Calculated properties

When the band of the wag of SiH2 bonded to two Si (one mode per cell) at the reacting site after the step Si2H6(g) → Si2H5* + H* (at two bonded surface atoms (bare Si and bare Si)) on otherwise H-saturated Si(110) surface (slab model with a cell area of 1.3 nm²) is calculated with DFT (PBEsol) (remark: not checked against measurements; the product may have lower forms; rough, from few k-points), the infrared intensity (per cell, summed over both in-plane directions) is 260 km/mol. When the band of the Hf-N stretch of N bonded to two C and Hf (mixed with the skeletal bend at N bonded to two C and Hf; the lower in wavenumber of 2 such; 2 modes per cell) at the reacting site before the step O-H* + O-Hf(NEtMe)3* → (O)2Hf(NEtMe)2* + HNEtMe (earlier: Hf(NEtMe)4 binds at O-H and loses NEtMe as HNEtMe) on a-SiO2 terminated by OH at an areal density of 4.1 nm⁻² (slab model with a cell area of 1.5 nm²) is calculated with DFT (PBEsol) (remark: not checked against measurements; one small patch, and a learned potential made the glass; rough, from few k-points), the infrared intensity (per cell, summed over both in-plane directions) is 58 km/mol.